Computed values

K<sub>2</sub>SrCdSb<sub>2</sub> [Pmc2<sub>1</sub>] was studied in PET-MAD-S 1.6 (machine-learned potential) (remark: without LO-TO splitting), where its highest optical phonon frequency at Γ equals 158 cm^-1.
CdSnTe2 [P-6m2] was studied in rSCAN (remark: doubtful: it includes the strain energy of another functional's geometry), where its formation enthalpy equals -0.20 eV atom⁻¹.
ordered Mg<sub>0.4</sub>Hg<sub>0.6</sub>Te [Imm2] was studied in GGA-PBE, where its cell volume per atom equals 36.5 Å^3/atom.
CdMnS<sub>2</sub> [P3m1] was studied in GGA-PBE, where its cell volume per atom equals 24.1 Å^3/atom.